{"formula": "MgCdZn2S4", "sg": "I-4", "xc": "r²SCAN", "formation energy per atom [eV/atom]": -1.09}